First-principles data

[r²SCAN on HSE06 geometries] wurtzite GaN (No. 186), Ag on the Ga site (AgGa), charge -1, spin 1/2, about C3v symmetry, nucleus: N with 4 Ga at 1.94 to 1.96 Å, 3.04 Å from the atom with the most spin, mean of 3 alike: quadrupolar coupling constant CQ for nitrogen-14 = 0.09 MHz, net spin within the atom's Voronoi cell = 0.022 electrons
[HISS] near-interface In_Si in an a-SiO2/a-InGaZnO4 stack, d = 0.3 Å from interface 2 into a-SiO2, local coordination 4 × O (remark: one site in one model; involves a charge at which the stack's own anions bond to each other; the same calculation in HSE06 missed its lab check): U_eff (q = 0) = 0.45 eV